Simulation summary

When CH3OH adsorbed on Ir(211) already carrying 1.8 CH2CHCH2 adsorbates per square nanometre (1.09 nm² of surface per periodic cell) is calculated with r2SCAN+rVV10//rev-vdW-DF2 (remark: the same calculation in rev-vdW-DF2 missed its lab check on clean surfaces), the surface binding energy of the adsorbate, Eb (negative if bound) is -0.89 eV and the change in adsorption energy relative to the clean surface (positive = weaker binding) is 0.22 eV.
When the band of the umbrella of CH3 bonded to Si (3 modes per cell) at the reacting site after the step SiMe3(NMe2) → SiMe3* + NMe2* on bare Ge(100), with buckled dimers (p(2×2)) (1.3 nm² cell) is calculated with rev-vdW-DF2 (remark: not checked against measurements; the product may have lower forms), the IR intensity per cell with the field normal to the surface is 6.7 km/mol.
When a near-interface oxygen vacancy in the Al2O3/As-terminated In0.5Ga0.5As(001) stack (1.8 Å into the amorphous Al2O3 from interface 1, the upper As-terminated (001) face of In0.5Ga0.5As against Al2O3, total charge +2, reaction: H in the O vacancy + H on a nearby anion → the vacancy + H2) is calculated with HISS (remark: one path at one site in one model; the H2 is bound to the site; not checked against measurements), the reverse reaction barrier is 0.38 eV.
When the band of the Mo-O stretch of O bonded to Mo and Si (mixed with the Si-O stretch of O bonded to Mo and Si; one mode per cell) at the reacting site after the step O-MoCl4* + AlMe3 → O-MoMeCl3* + AlMe2Cl (earlier: MoCl5 binds at O-H and loses Cl as HCl) on α-cristobalite SiO2(101) surface with 4.9 single silanol groups per nm² (cell covering 1.6 square nanometres) is calculated with r2SCAN+rVV10 (remark: such values missed their lab check in r2SCAN+rVV10; the product may have lower forms), the harm. freq. is 981 cm⁻¹ and the harmonic wavenumber after deuteration (H → D) is 982 cm⁻¹.